formula & space group & system & functional & result \\
\hline
CrAsO4 & I41md & start: HSE06 & spin-polarised G0W0@HSE06 (with PBE+U's spin-orbit coupling added) & band gap by G0W0 from HSE06 with spin-orbit coupling 2.60 eV; splitting of the conduction edge between the spins by G0W0 from HSE06 with spin-orbit coupling 0.00 eV; margin from the conduction edge up to the lowest empty d level by G0W0 from HSE06 with spin-orbit coupling 2.44 eV \\
ZnNi$_2$Ta & Fm$\bar{3}$m & - & r2SCAN & shear modulus 57.5 GPa; Young's modulus 158 GPa \\